Crystal, Symmetry, Theory, Remark, Result
Sc5C2, P6_3/mmc, r2SCAN, the magnetic order is undecided, net spin moment 0.09 Bohr magnetons per atom
Fe14CoGaGe4, I-4, r2SCAN, -, heat of formation -0.05 eV/atom
YTaF8, P21, HSE06+D3, -, heat of formation -3.70 eV/atom
Au4MoO4, P2_1/c, r2SCAN, the magnetic order is undecided, highest magnetic moment on any atom 0.07 Bohr magnetons; saturation magnetisation μ_0M_s 0.01 T; modulus of the electron spin polarization P(E_F) 26 %; energy advantage of parallel spin alignment over the best alternative arrangement 1 meV per magnetic atom